Simulation summary

Within G0W0@ωB97X-D3(BJ)//ωB97X-D3(BJ), gaseous Si(NCO) (name: (isocyanato)silicon) (remark: not checked against measurements) is found to have an ionisation energy of occupied level 7, counted from the highest, degenerate levels grouped of 17.6 eV, an ionisation energy of occupied level 8, counted from the highest, degenerate levels grouped of 20.2 eV, an ionisation energy of occupied level 9, counted from the highest, degenerate levels grouped of 29.3 eV and an ionisation energy of occupied level 10, counted from the highest, degenerate levels grouped of 34.3 eV.

gaseous CHF2 (name: difluoromethyl radical) was studied in G0W0@ωB97X-D3(BJ)//ωB97X-D3(BJ) (remark: not checked against measurements), where its ionisation energy of occupied level 7, counted from the highest, degenerate levels grouped equals 18.7 eV, its ionisation energy of occupied level 8, counted from the highest, degenerate levels grouped equals 19.8 eV, its ionisation energy of occupied level 9, counted from the highest, degenerate levels grouped equals 19.9 eV, its ionisation energy of occupied level 10, counted from the highest, degenerate levels grouped equals 23.2 eV, its ionisation energy of occupied level 11, counted from the highest, degenerate levels grouped equals 23.7 eV and its ionisation energy of occupied level 12, counted from the highest, degenerate levels grouped equals 38.6 eV.

gaseous AsCl2(OtBu) (name: (tert-butoxy)dichloroarsine) was studied in G0W0@ωB97X-D3(BJ)//ωB97X-D3(BJ), where its ionisation energy of occupied level 7, counted from the highest, degenerate levels grouped equals 12.8 eV, its ionisation energy of occupied level 8, counted from the highest, degenerate levels grouped equals 12.8 eV, its ionisation energy of occupied level 9, counted from the highest, degenerate levels grouped equals 13.1 eV, its ionisation energy of occupied level 10, counted from the highest, degenerate levels grouped equals 13.5 eV, its ionisation energy of occupied level 11, counted from the highest, degenerate levels grouped equals 14.0 eV and its ionisation energy of occupied level 12, counted from the highest, degenerate levels grouped equals 14.5 eV.

Within G0W0@ωB97X-D3(BJ)//ωB97X-D3(BJ), gaseous V(OH)3 (name: trihydroxovanadium) (remark: not checked against measurements) is found to have an ionisation energy of occupied level 7, counted from the highest, degenerate levels grouped of 16.4 eV, an ionisation energy of occupied level 8, counted from the highest, degenerate levels grouped of 17.1 eV, an ionisation energy of occupied level 9, counted from the highest, degenerate levels grouped of 30.1 eV and an ionisation energy of occupied level 10, counted from the highest, degenerate levels grouped of 30.5 eV.

Within G0W0@ωB97X-D3(BJ)//ωB97X-D3(BJ), gaseous Si(CF3)2 (name: bis(trifluoromethyl)silicon) is found to have an ionisation energy of occupied level 7, counted from the highest, degenerate levels grouped of 16.2 eV, an ionisation energy of occupied level 8, counted from the highest, degenerate levels grouped of 17.0 eV and an ionisation energy of occupied level 9, counted from the highest, degenerate levels grouped of 19.4 eV.

Within G0W0@ωB97X-D3(BJ)//ωB97X-D3(BJ), gaseous IrMeCl3 (name: trichloro(methyl)iridium) (remark: not checked against measurements) is found to have an ionisation energy of occupied level 7, counted from the highest, degenerate levels grouped of 12.3 eV, an ionisation energy of occupied level 8, counted from the highest, degenerate levels grouped of 12.3 eV, an ionisation energy of occupied level 9, counted from the highest, degenerate levels grouped of 12.9 eV, an ionisation energy of occupied level 10, counted from the highest, degenerate levels grouped of 13.1 eV, an ionisation energy of occupied level 11, counted from the highest, degenerate levels grouped of 13.3 eV and an ionisation energy of occupied level 12, counted from the highest, degenerate levels grouped of 13.7 eV.

gaseous PtMe (name: methylplatinum) was studied in G0W0@ωB97X-D3(BJ)//ωB97X-D3(BJ) (remark: not checked against measurements), where its ionisation energy of occupied level 7, counted from the highest, degenerate levels grouped equals 14.1 eV and its ionisation energy of occupied level 8, counted from the highest, degenerate levels grouped equals 22.0 eV.

Within G0W0@ωB97X-D3(BJ)//ωB97X-D3(BJ), gaseous PbCl3 (name: lead trichloride) (remark: not checked against measurements) is found to have an ionisation energy of occupied level 7, counted from the highest, degenerate levels grouped of 13.6 eV, an ionisation energy of occupied level 8, counted from the highest, degenerate levels grouped of 17.2 eV, an ionisation energy of occupied level 9, counted from the highest, degenerate levels grouped of 17.7 eV, an ionisation energy of occupied level 10, counted from the highest, degenerate levels grouped of 24.7 eV and an ionisation energy of occupied level 11, counted from the highest, degenerate levels grouped of 25.3 eV.

Within G0W0@ωB97X-D3(BJ)//ωB97X-D3(BJ), gaseous WBr3 (name: tungsten tribromide) (remark: not checked against measurements) is found to have an ionisation energy of occupied level 7, counted from the highest, degenerate levels grouped of 12.6 eV, an ionisation energy of occupied level 8, counted from the highest, degenerate levels grouped of 12.9 eV, an ionisation energy of occupied level 9, counted from the highest, degenerate levels grouped of 13.6 eV and an ionisation energy of occupied level 10, counted from the highest, degenerate levels grouped of 24.2 eV.

gaseous GeOCl2 (name: dichlorooxogermanium) was studied in G0W0@ωB97X-D3(BJ)//ωB97X-D3(BJ), where its ionisation energy of occupied level 7, counted from the highest, degenerate levels grouped equals 14.1 eV, its ionisation energy of occupied level 8, counted from the highest, degenerate levels grouped equals 15.1 eV and its ionisation energy of occupied level 9, counted from the highest, degenerate levels grouped equals 18.1 eV.

gaseous HiPr-amd (name: N,N'-diisopropylacetamidine) was studied in G0W0@ωB97X-D3(BJ)//ωB97X-D3(BJ), where its ionisation energy of occupied level 7, counted from the highest, degenerate levels grouped equals 12.9 eV, its ionisation energy of occupied level 8, counted from the highest, degenerate levels grouped equals 13.4 eV, its ionisation energy of occupied level 9, counted from the highest, degenerate levels grouped equals 13.8 eV, its ionisation energy of occupied level 10, counted from the highest, degenerate levels grouped equals 14.3 eV, its ionisation energy of occupied level 11, counted from the highest, degenerate levels grouped equals 14.8 eV and its ionisation energy of occupied level 12, counted from the highest, degenerate levels grouped equals 15.1 eV.

Within G0W0@ωB97X-D3(BJ)//ωB97X-D3(BJ), gaseous Ni(OH)(dmap) (name: (1-dimethylamino-2-propoxo)(hydroxo)nickel) (remark: not checked against measurements) is found to have an ionisation energy of occupied level 7, counted from the highest, degenerate levels grouped of 10.1 eV, an ionisation energy of occupied level 8, counted from the highest, degenerate levels grouped of 10.2 eV, an ionisation energy of occupied level 9, counted from the highest, degenerate levels grouped of 10.3 eV, an ionisation energy of occupied level 10, counted from the highest, degenerate levels grouped of 10.3 eV, an ionisation energy of occupied level 11, counted from the highest, degenerate levels grouped of 10.5 eV and an ionisation energy of occupied level 12, counted from the highest, degenerate levels grouped of 11.2 eV.

Within G0W0@ωB97X-D3(BJ)//ωB97X-D3(BJ), gaseous SiCl3I (name: trichloroiodosilane) is found to have an ionisation energy of occupied level 7, counted from the highest, degenerate levels grouped of 15.1 eV and an ionisation energy of occupied level 8, counted from the highest, degenerate levels grouped of 17.8 eV.

Within G0W0@ωB97X-D3(BJ)//ωB97X-D3(BJ), gaseous NiF(iPr-amd) (name: (N,N'-diisopropylacetamidinato)fluoronickel) (remark: not checked against measurements) is found to have an ionisation energy of occupied level 7, counted from the highest, degenerate levels grouped of 11.2 eV, an ionisation energy of occupied level 8, counted from the highest, degenerate levels grouped of 11.3 eV, an ionisation energy of occupied level 9, counted from the highest, degenerate levels grouped of 11.5 eV, an ionisation energy of occupied level 10, counted from the highest, degenerate levels grouped of 11.8 eV, an ionisation energy of occupied level 11, counted from the highest, degenerate levels grouped of 12.1 eV and an ionisation energy of occupied level 12, counted from the highest, degenerate levels grouped of 12.1 eV.

gaseous Si(OMe)3(acac) (name: (acetylacetonato)trimethoxysilane) was studied in G0W0@ωB97X-D3(BJ)//ωB97X-D3(BJ), where its ionisation energy of occupied level 7, counted from the highest, degenerate levels grouped equals 11.2 eV, its ionisation energy of occupied level 8, counted from the highest, degenerate levels grouped equals 12.5 eV, its ionisation energy of occupied level 9, counted from the highest, degenerate levels grouped equals 12.9 eV, its ionisation energy of occupied level 10, counted from the highest, degenerate levels grouped equals 13.6 eV, its ionisation energy of occupied level 11, counted from the highest, degenerate levels grouped equals 14.1 eV and its ionisation energy of occupied level 12, counted from the highest, degenerate levels grouped equals 14.4 eV.

gaseous MoCl3(NCMe)2 (name: bis(acetonitrile)trichloromolybdenum) was studied in G0W0@ωB97X-D3(BJ)//ωB97X-D3(BJ) (remark: not checked against measurements), where its ionisation energy of occupied level 7, counted from the highest, degenerate levels grouped equals 10.5 eV, its ionisation energy of occupied level 8, counted from the highest, degenerate levels grouped equals 10.8 eV, its ionisation energy of occupied level 9, counted from the highest, degenerate levels grouped equals 10.9 eV, its ionisation energy of occupied level 10, counted from the highest, degenerate levels grouped equals 11.4 eV, its ionisation energy of occupied level 11, counted from the highest, degenerate levels grouped equals 11.6 eV and its ionisation energy of occupied level 12, counted from the highest, degenerate levels grouped equals 11.8 eV.